HfSnS4 (space group P2/m, monoclinic) was studied in HSE12s (remark: doubtful: it includes the strain energy of another functional's geometry), where its mixing enthalpy with respect to P-3m1 HfS2 and P-3m1 SnS2 equals 53.13 meV/atom.